Calculated properties

Task: estimate the HSE06 result for the point defect H_O in scheelite-type HfGeO4 (1 out of 16).
Answer: substitution energy E_sub 5.38 eV

Q: What does optB86b-vdW give for the point defect Rb_Ba in Ba3W2O9 (space group R-3c) (1 out of 6) (remark: doubtful: it includes the strain energy of another functional's geometry)?
A: The substitution energy E_sub is 4.93 eV.

Q: What does HSE06 give for the point defect Se_Te (site 5 of 5) in MgCd4Te5 (space group R3m) (1 out of 20)?
A: The substitution energy E_sub is -0.34 eV.

Q: What does PET-OMat-S (machine-learned potential) give for the point defect Be_Co in L10 CoPt (1 out of 16)?
A: The substitution energy E_sub is -0.71 eV.

Q: What does rVV10 give for the point defect Y_Bi (next to 3 Cl and 3 Se) in Bi2SSeCl2 (space group P3m1) (1 out of 8)?
A: The substitution energy E_sub is -4.37 eV.

Task: estimate the r2SCAN result for Se substituting for O in CaSc2O4 (space group I41/amd) (1 in 16).
Answer: substitution energy E_sub 3.92 eV

Q: What does PBEsol give for the point defect La_Pr in PrO (space group Fm-3m) (1 out of 16)?
A: The substitution energy E_sub is 0.25 eV.

Task: estimate the optB86b-vdW result for the point defect Li_Mg (4-fold site) in Mg3BN3 (space group P4/mmm) (1 out of 24) (remark: doubtful: it includes the strain energy of another functional's geometry).
Answer: substitution energy E_sub 1.48 eV

Q: What does HSE06 give for the point defect Br_Ru in C54 RuAl2 (1 out of 8) (remark: doubtful: it includes the strain energy of another functional's geometry)?
A: The substitution energy E_sub is 7.25 eV.

Task: estimate the HSE06 result for the point defect Ge_In in Pd3Cu3In2 (space group Pmmm) (1 out of 8).
Answer: substitution energy E_sub 0.55 eV

Q: What does r2SCAN give for the point defect Y_La (7-fold site) in La3AuS6 (space group P-1) (1 out of 9)?
A: The substitution energy E_sub is 0.36 eV.

Q: What does LDA give for the point defect O_N in In3Ga3N2As4 (space group Cm) (1 out of 6) (remark: doubtful: it includes the strain energy of another functional's geometry)?
A: The substitution energy E_sub is -1.83 eV.